DFT results

With r2SCAN, we obtain for vanadium iron aluminum silicide (VFe5AlSi3) (R3m, no. 160) a bulk elastic modulus of 264 GPa.
With PBEsol, we obtain for magnesium tungsten molybdenum oxide (Mg4W3Mo3O16) (P3m1, no. 156) (compare: mixture) a PBEsol equilibrium volume of 10.96 A^3/atom and an energy of formation ΔE_f (GGA-PBEsol) of -2.300 eV atom⁻¹.
With r2SCAN, we obtain for FMoO5V (Pc, no. 7) a net magnetization of 0.0 μ_B/atom.
Calculations on silver copper aluminum telluride (AgCuAl2Te4) (I-42m, no. 121) with HSE06 yield a calculated min. direct gap of 1.49 eV, a D_calc of 5.25 g/cm^3 and a decomposition energy (negative if stable) of 24 meV atom⁻¹.
With Boltzmann equation in PET-MAD, on a structure that the potential relaxed and DFT didn't, we obtain for zinc gallium zirconium nitride (ZnGa3ZrN5) (R3m, no. 160) (temperature: 300) a mean LTC at 300 K (phonon Boltzmann equation, machine-learned force field) of 23.85 W m-1 K-1, a maximum directional lattice thermal conductivity κ_lat at T = 300 K (BTE with MLIP force constants) of 27.62 W m-1 K-1, a smallest principal value of the MLIP-based BTE lattice thermal conductivity tensor at 300 K of 16.31 W m-1 K-1, an anisotropy factor κ_lat(max)/κ_lat(min) at T = 300 K from the BTE with MLIP force constants of 1.69, a direction-averaged LTC in the isotopically pure limit at 300 K (MLP-based phonon BTE) of 25.78 W m-1 K-1 and a phonon ⟨Γ/ω⟩ at 300 K (MLIP, BTE) of 1.18 %.
Calculations on the (105) surface of KBeAlAsP (Imm2) with r2SCAN+rVV10 (remark: may be polar) yield a surface formation energy of 0.6 J/m².
Calculations on Ge4Li2MgNb4Ru4 (P-42m, no. 111) with HSE06 yield a ΔH_f of -0.5 eV atom⁻¹.
Calculations on scandium carbide (Sc3C4) (P4/mnc, no. 128) with r2SCAN yield a ΔH_f of -0.6 eV atom⁻¹.
With r2SCAN+rVV10, we obtain for Be4VS5 (P3m1) (temperature: 300, grain: 20) (remark: without scattering by spins) a highest principal lattice thermal conductivity (LTC) at 300 K from an r2SCAN phonon BTE calculation of 24.92 W m-1 K-1, an isotropic average of the lattice thermal conductivity tensor at 300 K without isotopic disorder (phonon Boltzmann equation, r2SCAN meta-GGA) of 19.17 W m-1 K-1, an a-axis lattice thermal conductivity at 300 K (r2SCAN, phonon BTE) of 24.92 W m-1 K-1, a r2SCAN lattice thermal conductivity κ_L in the b direction at 300 K from the phonon Boltzmann equation of 24.92 W m-1 K-1 and a lattice contribution to the c-axis thermal conductivity at 300 K from Boltzmann transport theory at the r2SCAN level of 6.22 W m-1 K-1.
With r2SCAN, we obtain for silver copper aluminum sulfide (AgCuAl2S4) (I-42m, no. 121) an a-axis lattice thermal conductivity at 300 K (r2SCAN, phonon BTE) of 4.16 W m-1 K-1, a r2SCAN lattice thermal conductivity κ_L in the b direction at 300 K from the phonon Boltzmann equation of 4.16 W m-1 K-1, a lattice contribution to the c-axis thermal conductivity at 300 K from Boltzmann transport theory at the r2SCAN level of 1.99 W m-1 K-1, a thermal-conductivity-weighted median phonon mean free path at 300 K from r2SCAN BTE calculations of 18.4 nm, an isotropic average of the lattice thermal conductivity tensor at 300 K without isotopic disorder (phonon Boltzmann equation, r2SCAN meta-GGA) of 3.45 W m-1 K-1 and a relative weight of four-phonon processes in the scattering of heat-conducting phonons at 300 K (r2SCAN Boltzmann transport) of 18.9 %.
With r2SCAN, of the electrons alone, at long wavelengths, we obtain for AlHfLaO6Sr (R3, no. 146) an optical anisotropy Δn of 0.037 and a refractive index of 2.053.
With Boltzmann equation in the hybrid HSE06, we obtain for Al2As6K2LiNa9 (P1, no. 1) (temperature: 300) a HSE06 lattice thermal conductivity κ_lat at 300 K, averaged over x, y and z of 0.56 W m-1 K-1, a HSE06 Boltzmann-transport lattice thermal conductivity κ_l along the poorest-conducting direction at 300 K of 0.46 W m-1 K-1, a κ_ph anisotropy ratio (max/min, 300 K, HSE06-BTE) of 1.35, an average phonon linewidth as a percentage of frequency at 300 K from a BTE calculation at the HSE06 level of 6.85 % and a coherence fraction κ_C/κ_L at 300 K (HSE06, BTE) of 52.62 %.
With HSE06, we obtain for magnesium titanium oxide (Mg2TiO3) (P63/mmc, no. 194) a calculated E_g of 1.9 eV.
Calculations on wurtzite CdSe (P63mc) with HSEsol yield a net magnetization of 0.0 μ_B/atom.
Calculations on Ca3Lu2Mo3O20Ta2 (C2/c, no. 15) with HSE06 yield a net magnetization of 0.0 μ_B/atom.
Calculations on rutile O2Ti (P42/mnm, no. 136) with r2SCAN with independent particles and HSE06's gap, at long wavelengths yield a long-wavelength birefringence in the independent-particle approximation of 0.185 and a static refractive index in the independent-particle approximation of 2.45. Measurements on O2Ti (P42/mnm) find a size of the birefringence of 0.287 (rutile, mean value) and a refractive index of 2.903 (rutile, at 589 nm, higher of two principal indices).